First-principles data

* AuCuSnBi [P3m1], gallium replacing tin, 1 in every 9 substituted: PBE energy of substitution 0.2 eV
* Li₂IrGa [F4̄3m], mercury replacing gallium, 1 in every 8 substituted: PBE (remark: doubtful: it includes the strain energy of another functional's geometry) energy of substitution 1.4 eV
* MoVS₄ [P6̄m2], chlorine replacing sulfur (next to 3 Mo), 1 in every 16 substituted: r2SCAN+D3(BJ) (remark: doubtful: it includes the strain energy of another functional's geometry) energy of substitution 0.8 eV
* Zr₄Ti₄N₅ [P4̄m2], vanadium replacing titanium (site 1 of 2), 1 in every 8 substituted: PBEsol energy of substitution 1.0 eV
* Hf3Se5S, As substituting for S in a sheet, 1 in 4: r2SCAN energy of substitution 2.7 eV
* SnCSi [P3m1], antimony replacing tin (4-fold site), 1 in every 8 substituted: TPSS (remark: doubtful: it includes the strain energy of another functional's geometry) energy of substitution 1.3 eV
* ordered Ge₀.₅Si₂.₅N₄ [R3̄m], carbon replacing nitrogen (next to 4 Si), 1 in every 16 substituted: PBEsol energy of substitution 4.0 eV
* lithium barium fluoride (LiBaF₃) [Pm3̄m], magnesium replacing lithium, 1 in every 8 substituted: PBEsol energy of substitution 2.2 eV
* ordered PtS₀.₄Se₁.₆ [P3̄m1], bismuth replacing selenium (site 2 of 4), 1 in every 32 substituted: SevenNet-0 (machine-learned potential) (remark: doubtful: it includes the strain energy of another functional's geometry) energy of substitution 0.0 eV
* InGaPAs [P3m1], silicon replacing gallium (next to 4 As), 1 in every 9 substituted: PBEsol (remark: doubtful) energy of substitution 1.2 eV
* ScGeSbTe4 [R3m], Ga substituting for Ge, 1 in 4: rev-vdW-DF2 energy of substitution -0.4 eV
* bcc indium, substitutional silver atom, 1 in every 32 substituted: PBE (remark: doubtful: it includes the strain energy of another functional's geometry) energy of substitution 0.1 eV
* Mg₃SeTe₂ [Imm2], zinc replacing magnesium (next to 1 Se and 3 Te), 1 in every 15 substituted: PBE (remark: doubtful: it includes the strain energy of another functional's geometry) energy of substitution 1.0 eV
* CaGaGe [P63/mmc], Si substituting for Ge, 1 in 12: PBEsol energy of substitution 0.3 eV
* TiRuO₄ [Cmmm], tantalum replacing titanium, 1 in every 4 substituted: SevenNet-0 (machine-learned potential) energy of substitution -0.2 eV
* ordered Si₁.₅Ge₀.₅C [I4̄m2], arsenic replacing germanium, 1 in every 5 substituted: r2SCAN energy of substitution -0.2 eV
* zinc diselenite (ZnSe₂O₅) [Pbcn], nitrogen replacing oxygen (site 1 of 3), 1 in every 20 substituted: r2SCAN+D4 energy of substitution 4.0 eV
* Hf₄C₃N [P4/mmm], chlorine replacing nitrogen, +1.6% biaxial strain in the (001) plane, 1/4 doping: MACE-MPA-0 (machine-learned potential) energy of substitution 3.3 eV
* aluminum thiophosphate (AlPS₄) [P222], fluorine replacing sulfur (site 2 of 2), 1 in every 16 substituted: PBE+D3 (remark: doubtful: it includes the strain energy of another functional's geometry) energy of substitution -2.0 eV
* C11b Hf₂Cu, nickel replacing copper, -0.8% biaxial strain in the (001) plane, 1/9 doping: SevenNet-0 (machine-learned potential) energy of substitution -0.5 eV
* Ti₃SnS₈, bismuth replacing titanium in a sheet, 1 in every 9 substituted: PET-OMat-S (machine-learned potential) energy of substitution 3.7 eV
* β-titanium trichloride [P6₃/mcm], manganese replacing titanium, 1 in every 6 substituted: PBE (remark: doubtful: it includes the strain energy of another functional's geometry) energy of substitution 1.5 eV
* β-silicon nitride, germanium replacing silicon, 1 in every 12 substituted: PW91 (remark: doubtful: it includes the strain energy of another functional's geometry) energy of substitution 2.6 eV
* In3GaAl2N6 [P1], C substituting for N (site 2 of 6), 1 in 12: MACE-MPA-0 (machine-learned potential) energy of substitution 2.6 eV